Calculated properties

| formula | theory | remark | result |
|---|---|---|---|
| ZrW$_2$ deposited on 4H-SiC(0001) | DFT (r2SCAN) | - | specific interfacial energy 0.60 J/m2 |
| Zr$_2$Cu deposited on AlGaN$_2$(000-1) | r²SCAN with HSE06 band edges | this method failed its lab check | electron Schottky barrier 0.59 eV; hole Schottky barrier 3.59 eV |
| Au3Al on amorphous ZrO2 | DFT (r2SCAN) | a learned potential made the glass; this method failed a lab check: effective work function on HfO₂ | eWF 4.181 eV |
| Au2Ga on β-Ga2O3(100) | DFT (r2SCAN) | - | specific interfacial energy 1.10 J/m2 |